According to LAK, ZrVP [Pnma] (r2SCAN structure, axes b < a < c) has a G/A (ballistic) across (001) of 0.328 ×10¹⁵ S/m², a G/A (ballistic) across (100) of 0.343 ×10¹⁵ S/m², a G/A (ballistic) across (010) of 0.306 ×10¹⁵ S/m², a G/A (ballistic) across (110) of 0.310 ×10¹⁵ S/m², a G/A (ballistic) across (101) of 0.337 ×10¹⁵ S/m² and a G/A (ballistic) across (011) of 0.305 ×10¹⁵ S/m². According to GGA-PBEsol, Ag self-diffusion along the Σ11 (113)[1-10] symmetric tilt grain boundary in fcc Ag (remark: the same calculation in r2SCAN missed its lab check) has a silver vacancy formation energy of 0.89 eV and a formation energy of the Ag self-interstitial atom (SIA) of 2.06 eV.